Simulation summary

Compound; Symmetry; Method; Result; experimental value
K2SnBr6; Pc; r2SCAN+rVV10; "calculated density 3.57 g/cm^3; energy above the convex hull of competing phases 81 meV atom⁻¹; cohesive energy (E_coh) 2.86 eV/atom"; K2SnBr6 (phase not stated): density 3.78 g/cm³
C2HO2NS2; P2_1/c; rev-vdW-DF2; formation energy -0.49 eV/atom; -
defect pyrochlore PbReO3; -; r²SCAN; "calculated density 10.37 g/cm^3; energy above the convex hull of competing phases 45 meV atom⁻¹; cohesive energy (E_coh) 5.22 eV/atom; electronic DOS g(E_F) 0.26 per eV per atom"; -
La2LuAlO6; C2/m; HSE06; calculated E_g^dir 5.48 eV; -